Simulation summary

r²SCAN predicts that Ag1 Cl5 Pd1 Rb2 (space group P4/mmm, no. 123) has a conduction-band effective mass of 0.52 m_e. r²SCAN predicts that Zn2P2Se6 (space group P-31m) has a conduction-band effective mass of 0.20 m_e.